First-principles data

1. Fr4AuCl3 (space group Cmmm), neutral Fr interstitial, 32-atom cell: r2SCAN meta-GGA largest displacement of a host atom 0.958 Å
2. Ag₃Ba₂MgZn₄ (space group P4̄m2, tetragonal), Agᵢ[0], 30-atom host supercell: r2SCAN meta-GGA largest displacement of a host atom 1.094 Å
3. InKO₈W₂ (space group P3̄m1, trigonal), Oᵢ[0], 36-atom host supercell: HSE06 hybrid DFT largest displacement of a host atom 0.688 Å
4. Cd₂HfO₆Sn (space group R3, rhombohedral), Liᵢ[0], 30-atom host supercell: r2SCAN meta-GGA largest displacement of a host atom 0.376 Å
5. Fe₂O₇P₂ (space group P2₁/c, monoclinic), Oᵢ[0], 44-atom host supercell: r2SCAN meta-GGA largest displacement of a host atom 1.386 Å
6. CsCuS (space group Cmcm), neutral S-on-Cu antisite, 36-atom cell: r2SCAN meta-GGA largest displacement of a host atom 0.366 Å
7. RuSe₈Ta₃ (space group Cm, monoclinic), Taᵢ[0], 24-atom host supercell: r2SCAN+rVV10 largest displacement of a host atom 0.484 Å
8. Ca₂LaMg₃ (space group P4/mmm, tetragonal), Mg_{La}[0], 72-atom host supercell: r2SCAN meta-GGA largest displacement of a host atom 0.227 Å